Simulation summary

We ran DFT-PBEsol on trigonal Ca2ZnS3 in P-3m1 and found that its θD from elastic constants is 340.2 K.
We ran DD-RSH-CAM on orthorhombic KBa2BiO5 in Immm and found that its computed band gap is 4.51 eV.
When TiCr2AlC2 in P63/mmc (+1% uniaxial strain along [0001]) is calculated with DFT-HSE06, the net magnetic moment μ is 0.74 μB per atom.
We ran HISS on rhombohedral GaIn3AlN5 in R3m (-2.25% uniaxial strain along [11-20], other dimensions held) and found that its computed min. direct gap is 1.833 eV.